We ran r2SCAN meta-GGA on Ti2Sn2O7 (space group C2/m) and found that its bulk modulus is 108 GPa.
We ran GGA-PBEsol on GeSb2Se2Te2 (space group R-3m) and found that its bulk modulus is 57 GPa.
When LaRu2B2 (space group Fddd) is calculated with SevenNet-l3i5 (machine-learned potential), the bulk modulus is 169 GPa.
We ran MACE-MPA-0 (machine-learned potential) on Ta2V3 (space group Fmmm) and found that its bulk modulus is 196 GPa.
When Ta2BeCo3 (space group R-3m) is calculated with HSE06 hybrid DFT, the bulk modulus is 247 GPa.
When BaZnAl3 (space group I4mm) is calculated with MACE-MPA-0 (machine-learned potential), the bulk modulus is 53 GPa.
When Sr2Ag3In (space group Cm) is calculated with GGA-PBEsol, the bulk modulus is 48 GPa.
We ran GGA-PBEsol on Rb2InBiCl6 (space group R3) and found that its bulk modulus is 17 GPa.
We ran MACE-MPA-0 (machine-learned potential) on WMo2Cr (space group F-43m) and found that its bulk modulus is 327 GPa.
We ran GGA-PBEsol on MgSnSeO6 (space group P312) and found that its bulk modulus is 122 GPa.
We ran PET-OMAD-S (machine-learned potential) on Rb2LaBiTe2S2 (space group P2/m) and found that its bulk modulus is 28 GPa.
When Zn6In2N (space group Fm-3m) is calculated with HSE06 hybrid DFT, the bulk modulus is 75 GPa.
We ran HSE06 hybrid DFT on ScCu4Ga (space group F-43m) and found that its bulk modulus is 116 GPa.
We ran HSE06 hybrid DFT on MoIr5 (space group Cmmm) and found that its bulk modulus is 380 GPa.
We ran SevenNet-l3i5 (machine-learned potential) on CaPbCdO2Br2 (space group Cm) and found that its bulk modulus is 27 GPa.
When InAlS3 (space group Cmc21) is calculated with BEEF-vdW, the bulk modulus is 30 GPa.